Simulation summary

Al(CH₃)₂Cl* → Al(CH₃)Cl* + CH₃* over CoAl(110) terminated by Al and Co, CH₂CHCH₂ precoverage 3.3 nm⁻² (simulation cell of 0.91 nm² in the surface plane) was studied in optB88-vdW//rev-vdW-DF2 (remark: the same calculation in rev-vdW-DF2 missed its lab check on clean surfaces' barriers; the barrier may be too high, as the path starts above the reactants' lowest state; the saddle has no imaginary mode on a rigid slab), where its activation barrier from the adsorbed reactant equals 0.70 eV, its energy of the transition state relative to the gas-phase reactant equals -0.76 eV and its energy of the transition state less that on the clean surface, both relative to the gas equals 0.52 eV. HCOOH* decomposition to CHOH* and O* on the (101̄5) face of ruthenium carrying 1.8 acetylacetonate groups per square nanometer (1.69 nm² cell, acac: acetylacetonate) was studied in optB88-vdW//rev-vdW-DF2 (remark: the same calculation in rev-vdW-DF2 missed its lab check on clean surfaces' barriers; the barrier may be far too high, as the path may not begin at the reactant's lowest pose; the barrier may be too low, as DFT didn't follow the whole path), where its activation barrier from the adsorbed reactant equals 0.81 eV and its reverse activation barrier from the separately adsorbed products equals 1.43 eV. Within rev-vdW-DF2, the reaction Al(acac)Cl* → Al(acac)* + Cl* on Al-terminated NiAl(100) (acac: acetylacetonate) (remark: this method missed its lab check; an earlier saddle may be higher) is found to have an activation barrier from the adsorbed reactant of 0.58 eV. the elementary step CH₂C(O)CCHCHC* + * → CHC(O)CCHCHC* + H* on Pt(111) was studied in r2SCAN+rVV10//rev-vdW-DF2 (remark: the same calculation in rev-vdW-DF2 missed its lab check), where its activation barrier from the adsorbed reactant equals 0.72 eV. the CH₃CH(CH₂)CH₃ dissociation step Al(CH₃CH(CH₂)CH₃)3* → Al(CH₃CH(CH₂)CH₃)2* + CH₃CH(CH₂)CH₃* on Al/Sc-terminated Al₃Sc(111), I precoverage 5.4 nm⁻² (simulation cell of 2.03 nm² in the surface plane) was studied in RPBE//rev-vdW-DF2 (remark: the saddle has no imaginary mode on a rigid slab; the reactant is unbound in this method, so this means little), where its activation barrier from the adsorbed reactant equals 1.61 eV. the decomposition of H₂O* to OH* + H* over Al/Rh-terminated RhAl(110) in the presence of coadsorbed AlCl (3.0 nm⁻²) (simulation cell of 1.01 nm² in the surface plane) was studied in r2SCAN+rVV10//rev-vdW-DF2 (remark: the same calculation in rev-vdW-DF2 missed its lab check on clean surfaces' barriers; the search may have missed a lower arrangement of the layer), where its activation barrier from the adsorbed reactant equals 0.68 eV, its reverse activation barrier from the separately adsorbed products equals 1.28 eV and its energy of the transition state less that on the clean surface, both relative to the gas equals -0.11 eV. Within optB88-vdW//rev-vdW-DF2, the dissociation SiH₂I₂* → SiHI₂* + H* on the mixed Ru/Si-terminated RuSi(110) surface (CsCl structure) precovered with 2.1 tmm per nm² (0.97 nm² cell, tmm: trimethylenemethane) (remark: the same calculation in rev-vdW-DF2 missed its lab check on clean surfaces' barriers; the surface itself rearranges; the layer rearranges into a higher form than its reference, and a lower one may exist; it may split as it lands; the barrier may be too low, as DFT didn't follow the whole path) is found to have an activation barrier from the adsorbed reactant of 0.11 eV. the reaction Rh(acac)(CO)2* → Rh(CO)2* + acac* on Rh(111) precovered with 15.9 Zn per nm² (1.57 nm² cell, acac: acetylacetonate) was studied in rev-vdW-DF2 (remark: this method missed its lab check on clean surfaces' barriers; the saddle is mainly another motion than the bond's breaking), where its activation barrier from the adsorbed reactant equals 0.20 eV and its energy of the transition state relative to the gas-phase reactant equals -0.66 eV.